Calculations on interstitial H near the HfO2/GaN(0001) interface (depth 1.3 Å in amorphous HfO2 from interface 1 (Ga-polar (0001) GaN/a-HfO2), q = +1: bonded to 1 O, q = -1: bonded to 2 Hf) with HSE06 (remark: one site in one model; includes a wider rearrangement of the stack; not converged with the cell's size; this method missed its lab check) yield an E(+1/-1) − EV, with EV of GaN of 3.06 eV, an EC − Et (+1/-1, GaN) of 0.15 eV, an Et − Ev (+1/-1), a-HfO2 of 4.04 eV and a trap depth below the conduction band of amorphous HfO2, +1/-1 transition of 1.51 eV.
With r²SCAN with semicore states, we obtain for a Zn atom (bonded to 4 O at 1.90 to 2.16 Å) in gallium zinc oxide (amorphous, 1 Ga per 1 Zn) (non-defective cell, melt-quench realization 5) (remark: such values missed their lab check; a learned potential made the glass) a ⁶⁷Zn NMR quadrupolar coupling parameter C_Q of 31.6 MHz.
Calculations on a short-circuited capacitor of tetragonal P4mm PbTiO3(001) with Ru-terminated RuAl(001) electrodes (16 cation planes thick, ending in TiO2 below and PbO above, CsCl-type RuAl strained to fit the film, abrupt single-domain model, at the bottom electrode) with r²SCAN+rVV10 (remark: this method missed its lab check; the electrode is strained by up to 8.0%; carriers spilled into the film in r2SCAN+rVV10, so barriers and fields reflect a pinned band edge, not the interface; includes any change in the interface's bonding) yield an n-type Schottky barrier for P away from the electrode relative to P toward it of 1.02 eV and an effective screening length of the electrodes of 0.053 angstrom.
Calculations on an O atom (bonded to 2 In and 1 Zn; 3.57 Å from the defect) at interstitial H (charge -1; as a hydroxyl; nearest metals Zn at 2.6 Å, In at 2.6 Å, In at 2.9 Å, In at 2.9 Å and In at 3.0 Å) in amorphous In-Ga-Zn-O (In:Ga:Zn = 2:1:2) with r²SCAN (remark: such values missed their lab check; a learned potential made the glass; it may ionize in a larger cell; metals trap two of the electrons, and in HSE06 such forms are almost never as stable as charge +1) yield a ¹⁷O NMR quadrupolar coupling parameter C_Q of 4.41 MHz and a quadrupolar asymmetry parameter ηQ of 0.45.
Calculations on ZB ZnO containing zirconium dopants on 2.08% of cation sites and compensating cation vacancies at a site fraction of 2.08% (cell and ions relaxed to zero stress, single Zn46ZrO48 SQS cell) with HSE06 on r²SCAN+rVV10 geometries (remark: this method missed its lab check) yield a calculated band-gap energy (counting any defect levels) of 2.35 eV.
With LAK on r²SCAN geometries, we obtain for an O atom (bonded to 4 Zn; 3.36 Å from the defect) at an O vacancy with one H 4.0 Å away (charge -1; as H on metal; the missing O was bonded to 4 Zn; the metals nearest to the vacant site are In at 1.9 Å, Zn at 2.0 Å, Zn at 2.0 Å, Zn at 2.0 Å and In at 3.2 Å) in indium zinc oxide (amorphous, 1 In per 5 Zn) (remark: such values missed their lab check; a learned potential made the glass; it may ionize in a larger cell; metals trap two of the electrons, and in HSE06 such forms are almost never as stable as charge +1) a ¹⁷O NMR quadrupolar coupling parameter C_Q of -2.00 MHz.
With r²SCAN ΔSCF on r²SCAN+rVV10 geometries, we obtain for a surface F atom (bonded to Sn, and to Mo of the adsorbate; level with the adsorbate-free surface's top heavy atom) beside reacted MoO2Cl2 (turned into Cl2FMoO2 (with F from the slab, on F and Sn)) on rutile SnO2(110) fluorinated to 4.7 bridging and 4.7 terminal F atoms nm⁻² (θ = 0.78 nm⁻²) (remark: its lab check passed, but had no case like this; other products may be lower) a F 1s binding energy (referenced to the vacuum level of the adsorbate-free surface, calibrated to one measured line) of 691.60 eV.
With PBE0-D3(BJ)//ωB97X-D3(BJ), we obtain for the Mn(OH)⁺ + Me-amd + 2 e⁻ dissociative-ionization channel of e⁻ + Mn(OH)(Me-amd) in the gas phase (Me-amd: N,N'-dimethylacetamidinato) (remark: not checked against measurements) a thermochemical threshold at 0 K of 11.18 eV.